Computed values

Calculations on Ga₃LaMg₄ [P4/mmm, #123] with DFT (r2SCAN) yield a density of electronic states g(E) within roughly 0.4 eV on either side of the Fermi level of 0.322 states/eV per atom.
With hybrid DFT (HSE06), we obtain for a Ti atom occupying a W lattice site (Ti_{W}) in SnRh₆W [P4/mmm, #123] (1 in 4) a density of electronic states g(E) within roughly 0.4 eV on either side of the Fermi level of 0.413 states/eV per atom.
Calculations on GaNb₂C MAX phase [P6₃/mmc, #194] with HSEsol yield a density of electronic states g(E) within roughly 0.4 eV on either side of the Fermi level of 0.306 states/eV per atom.
With DFT (r2SCAN), we obtain for a neutral Au vacancy (V_{Au}) (next to 3 Ag, 1 Au and 8 Pd) in AgAu₂Pd₄ [P1, #1] (28-atom cell) a density of electronic states g(E) within roughly 0.4 eV on either side of the Fermi level of 1.024 states/eV per atom.